First-principles data

We ran DFT-LDA on Sr2Pd4GeAs3 (space group P-4m2) and found that its density of states within about 0.4 eV of the Fermi energy is 0.529 states/eV per atom. When a neutral Mg vacancy in Mg3Y3IrCuZn (space group P3) (27-atom cell) is calculated with r2SCAN meta-GGA, the density of states within about 0.4 eV of the Fermi energy is 0.738 states/eV per atom. When Pb on the Mo site (6-fold site) in molybdenum germanide (Mo5Ge3) (space group C2/c) (1 in 20) is calculated with r2SCAN meta-GGA, the density of states within about 0.4 eV of the Fermi energy is 0.668 states/eV per atom. When Fe2Ni (space group Pnma) is calculated with r2SCAN meta-GGA, the density of states within about 0.4 eV of the Fermi energy is 0.725 states/eV per atom, the spin polarization near EF is -63.32 % and the largest local magnetic moment (spin contribution) is 2.871 Bohr magnetons. We ran r²SCAN+D3(BJ)-ATM on vanadium on the Ta site (site 2 of 2) in 4Hb-TaSe2 (space group P63/mmc) (25% V) and found that its density of states within about 0.4 eV of the Fermi energy is 0.415 states/eV per atom and its largest local magnetic moment (spin contribution) is 1.278 Bohr magnetons. When Ta2Nb intermetallic (space group I4/mmm) is calculated with DFT (PBEsol), the density of states within about 0.4 eV of the Fermi energy is 1.333 states/eV per atom. We ran MS-B86bl on BaSrPdAg intermetallic (space group F-43m) and found that its density of states within about 0.4 eV of the Fermi energy is 0.526 states/eV per atom. We ran HSE12s on Cu substituting for Co (site 5 of 6) in Co6PdNi (space group P3m1) (16.7% Cu) and found that its density of states within about 0.4 eV of the Fermi energy is 0.286 states/eV per atom, its spin polarization near EF is -23.90 %, its net spin magnetic moment per cell is 11.43 Bohr magnetons and its largest local magnetic moment (spin contribution) is 2.303 Bohr magnetons. When SrMg6In6 intermetallic (space group C2/m) is calculated with r2SCAN meta-GGA, the density of states within about 0.4 eV of the Fermi energy is 0.357 states/eV per atom. We ran MS-B86bl on Na6CdGe2 (space group C2/m) and found that its density of states within about 0.4 eV of the Fermi energy is 0.161 states/eV per atom. We ran HSE06 hybrid DFT on Sr substituting for Na in Cs2NaYbCl6 (space group Fm-3m) (1 in 4) and found that its density of states within about 0.4 eV of the Fermi energy is 0.705 states/eV per atom. When Ag on the Y site in ThSi2-type YSi2 (1 in 18) is calculated with HSE06 hybrid DFT, the density of states within about 0.4 eV of the Fermi energy is 0.338 states/eV per atom. We ran vdW-DF on Ga4AlN2As3 (space group R3m) and found that its density of states within about 0.4 eV of the Fermi energy is 0.070 states/eV per atom. When YRhNiB2C (space group I-4m2) is calculated with HSE06 hybrid DFT, the density of states within about 0.4 eV of the Fermi energy is 0.158 states/eV per atom. When Co3Cu intermetallic (space group P-6m2) is calculated with LDA (VWN), the density of states within about 0.4 eV of the Fermi energy is 1.056 states/eV per atom, the spin polarization near EF is -42.61 % and the largest local magnetic moment (spin contribution) is 1.580 Bohr magnetons. We ran r2SCAN meta-GGA on Ga on the Fe site (site 3 of 5) in Fe5Co3Pt8 intermetallic (space group Pm) (1 in 10) and found that its density of states within about 0.4 eV of the Fermi energy is 0.505 states/eV per atom, its spin polarization near EF is -46.35 %, its net spin magnetic moment per cell is 47.2 Bohr magnetons and its largest local magnetic moment (spin contribution) is 3.389 Bohr magnetons. When Cu on the Zn site in Mg6IrZn intermetallic (space group I4/mmm) (1 in 9) is calculated with r²SCAN+rVV10+SOC, the density of states within about 0.4 eV of the Fermi energy is 0.300 states/eV per atom. We ran r2SCAN meta-GGA on Ti2NbCo6Al3 (space group Pmm2) and found that its density of states within about 0.4 eV of the Fermi energy is 0.696 states/eV per atom. When La2Co3Ir intermetallic (space group R-3m) is calculated with rMS-RPBEl, the density of states within about 0.4 eV of the Fermi energy is 1.247 states/eV per atom. When Pt2SSeTe2 (space group P-3m1) is calculated with HSE06+D3(BJ), the density of states within about 0.4 eV of the Fermi energy is 0.303 states/eV per atom. We ran r2SCAN meta-GGA on Ti2Ru4Ni2Al3Si (space group I4mm) and found that its density of states within about 0.4 eV of the Fermi energy is 0.323 states/eV per atom and its alloy formation enthalpy from the P4mm parent compounds TiRu2NiAl2 and TiRu2NiSi2 is -24.82 meV per atom. We ran DFT (PBEsol) on ZrNi3Zn2 intermetallic (space group P-3m1) and found that its density of states within about 0.4 eV of the Fermi energy is 0.641 states/eV per atom, its GH is 23.97 GPa, its aggregate Young's modulus Y (VRH) is 68.54 GPa, its elastic stiffness c11 is 247.3 GPa, its elastic stiffness c12 is 127.5 GPa and its elastic stiffness c13 is 122.6 GPa. When a neutral Zr vacancy (next to 1 Bi and 11 Zr) in Zr8Bi intermetallic (space group I4/mmm) (27-atom cell) is calculated with r2SCAN meta-GGA, the density of states within about 0.4 eV of the Fermi energy is 1.128 states/eV per atom. When Zn on the Au site in AuCu4Sn3 intermetallic (space group Pmm2) (1 in 4) is calculated with r²SCAN+SOC, the density of states within about 0.4 eV of the Fermi energy is 0.369 states/eV per atom. When Re on the Si site (4-fold site) in platinum silicide (Pt2Si3) (space group P63/mmc) (1 in 18) is calculated with r²SCAN+SOC, the density of states within about 0.4 eV of the Fermi energy is 0.320 states/eV per atom. We ran r2SCAN meta-GGA on a neutral W vacancy (site 1 of 3) in W7Mo5 intermetallic (space group Cmmm) (24-atom cell) and found that its density of states within about 0.4 eV of the Fermi energy is 0.554 states/eV per atom. When Ru on the Al site (site 1 of 2) in D022 TaAl3 (1 in 27) is calculated with DFT-LDA, the density of states within about 0.4 eV of the Fermi energy is 0.334 states/eV per atom. When neutral C at an interstitial site in YAuGa6 intermetallic (space group P4/mmm) (32-atom cell) is calculated with r²SCAN+SOC, the density of states within about 0.4 eV of the Fermi energy is 0.312 states/eV per atom. We ran r2SCAN meta-GGA on Au on the Co site (next to 1 Co, 2 Fe, 7 Ni and 2 Pd) in Fe3Co3PdNi9 intermetallic (space group Pm) (1 in 6) and found that its density of states within about 0.4 eV of the Fermi energy is 0.782 states/eV per atom, its spin polarization near EF is -66.02 %, its net spin magnetic moment per cell is 40.35 Bohr magnetons and its largest local magnetic moment (spin contribution) is 3.146 Bohr magnetons. When a neutral Ti vacancy (site 2 of 2) in zirconium titanium carbide (Zr2Ti3C5) (space group R-3m) (40-atom cell) is calculated with HSE06 hybrid DFT, the density of states within about 0.4 eV of the Fermi energy is 0.198 states/eV per atom. When Mg on the In site in Au6In intermetallic (space group P4/mmm) (1 in 4) is calculated with r2SCAN meta-GGA (remark: doubtful: the k-mesh, or the interpolation on it, may be too coarse), the density of states within about 0.4 eV of the Fermi energy is 0.294 states/eV per atom. When As on the Sn site (site 2 of 2) in tin telluride (Sn3Te4) (space group R-3m) (1 in 12) is calculated with HSEsol, the density of states within about 0.4 eV of the Fermi energy is 0.423 states/eV per atom.